Computed values

Q: What does ωB97M-V//ωB97X-D3(BJ) give for the formation of Rh(CH2CHCH2)(SiH3)2(CO)2 from Rh(CH2CHCH2)(CO)2 and Si2H6 by gas-phase oxidative addition (remark: this method missed its lab check on activation energies)?
A: The enthalpy of the singlet transition state relative to the separated reactants at 298 K is 27.5 kJ/mol.

Q: What does ωB97M(2)//PBE0-D3(BJ) give for the gas-phase reaction AsH2(NiPr2) → AsH + HNiPr2 (remark: not checked against measurements; the products need a change of spin)?
A: The ΔH^‡(298 K), single step is 170.9 kJ/mol.

Task: estimate the PW6B95-D3(BJ)//ωB97X-D3(BJ) result for the gas-phase oxidative addition Ru(tmm)(CO)2 + CH3CH2I → Ru(C2H5)(tmm)I(CO)2 (tmm: trimethylenemethane) (remark: the same calculation in ωB97M-V missed its lab check on activation energies; backside and radical paths weren't searched).
Answer: enthalpy of the singlet transition state relative to the separated reactants at 298 K 51.5 kJ/mol